Calculated properties

r²SCAN predicts that MgZrCo (Cmcm) has an energy of formation of -0.13 eV per atom.